DFT results

CsMnGaF6 (Imma, orthorhombic) was studied in r²SCAN+U, where its magnitude of CQ(Mn) equals 27.0 MHz, its frequency of the uppermost Mn NQR line equals 7.62 MHz, its electric field gradient (EFG) Vzz at gallium nuclei equals 4.68 ×10²¹ V/m², its Ga quadrupolar asymmetry parameter ηQ equals 0.03, its magnitude of CQ(Ga) equals 19.4 MHz and its frequency of the uppermost Ga NQR line equals 9.68 MHz.
Fr2LiInAs2 (Ibam) was studied in r²SCAN+rVV10, where its magnitude of CQ(As) equals 96.0 MHz and its frequency of the uppermost As NQR line equals 48.1 MHz.
Within r²SCAN, BaGd2Sc2O7 (P42/mnm, tetragonal) is found to have a magnitude of CQ(Gd) of 311 MHz, a frequency of the uppermost Gd NQR line of 161 MHz, an electric field gradient (EFG) Vzz at scandium nuclei of 2.56 ×10²¹ V/m², a Sc quadrupolar asymmetry parameter ηQ of 0.29, a magnitude of CQ(Sc) of 13.6 MHz and a frequency of the uppermost Sc NQR line of 2.90 MHz.
Within r²SCAN, Na2MgHfSe4 (P2/m, monoclinic) is found to have a magnitude of CQ(Hf) of 978 MHz and a frequency of the uppermost Hf NQR line of 209 MHz.
Within r²SCAN, Sr2MgMoO6 (I4/m) is found to have a magnitude of CQ(Mg) of 0.440 MHz, a frequency of the uppermost Mg NQR line of 0.132 MHz, an electric field gradient (EFG) Vzz at molybdenum nuclei of 1.00 ×10²¹ V/m², a Mo quadrupolar asymmetry parameter ηQ of 0.00, a magnitude of CQ(Mo) of 0.531 MHz and a frequency of the uppermost Mo NQR line of 0.159 MHz.
Within r²SCAN, SrCa2LaS4 (P2/m, monoclinic) is found to have a magnitude of CQ(La) of 8.79 MHz and a frequency of the uppermost La NQR line of 1.87 MHz.
AlBS3 (Cmc21, orthorhombic) was studied in r²SCAN+rVV10, where its magnitude of CQ(B) equals 0.398 MHz and its frequency of the uppermost B NQR line equals 0.207 MHz.
MgGeF6 (P312, trigonal) was studied in r²SCAN, where its magnitude of CQ(Ge) equals 4.58 MHz, its frequency of the uppermost Ge NQR line equals 0.764 MHz, its electric field gradient (EFG) Vzz at fluorine nuclei equals 15.1 ×10²¹ V/m² and its F quadrupolar asymmetry parameter ηQ equals 0.16.
Within r²SCAN, La4Ge2Bi (I-42d, tetragonal) is found to have a magnitude of CQ(Ge) of 24.7 MHz, a frequency of the uppermost Ge NQR line of 3.84 MHz, an electric field gradient (EFG) Vzz at bismuth nuclei of 15.7 ×10²¹ V/m², a Bi quadrupolar asymmetry parameter ηQ of 0.00, a magnitude of CQ(Bi) of 161 MHz and a frequency of the uppermost Bi NQR line of 26.8 MHz.
MgZnSeS (R3m) was studied in r²SCAN, where its magnitude of CQ(S) equals 5.59 MHz and its frequency of the uppermost S NQR line equals 2.80 MHz.
Within r²SCAN+rVV10, CsRbMoS4 (P21/m, monoclinic) is found to have a magnitude of CQ(Rb) of 8.83 MHz, a frequency of the uppermost Rb NQR line of 5.07 MHz, an electric field gradient (EFG) Vzz at molybdenum nuclei of -0.98 ×10²¹ V/m², a Mo quadrupolar asymmetry parameter ηQ of 0.41, a magnitude of CQ(Mo) of 0.520 MHz and a frequency of the uppermost Mo NQR line of 0.151 MHz.
Fr2CuAsS4 (P-1, triclinic) was studied in r²SCAN+rVV10, where its magnitude of CQ(As) equals 13.6 MHz and its frequency of the uppermost As NQR line equals 7.27 MHz.
Cs2NiBr5 (I4mm, tetragonal) was studied in r²SCAN+U+rVV10, where its magnitude of CQ(Ni) equals 12.4 MHz and its frequency of the uppermost Ni NQR line equals 6.18 MHz.
ZnGeN2 (I-42d) was studied in r²SCAN, where its magnitude of CQ(Ge) equals 6.82 MHz, its frequency of the uppermost Ge NQR line equals 1.14 MHz, its electric field gradient (EFG) Vzz at nitrogen nuclei equals 3.32 ×10²¹ V/m², its N quadrupolar asymmetry parameter ηQ equals 1, its magnitude of CQ(N) equals 1.64 MHz and its frequency of the uppermost N NQR line equals 1.64 MHz.
Fe12Ge3As2 (R32, rhombohedral) was studied in r²SCAN, where its magnitude of CQ(As) equals 23.1 MHz and its frequency of the uppermost As NQR line equals 11.5 MHz.
KIn4I5 (I4/m, tetragonal) was studied in r²SCAN+rVV10, where its magnitude of CQ(In) equals 10.1 MHz and its frequency of the uppermost In NQR line equals 1.67 MHz.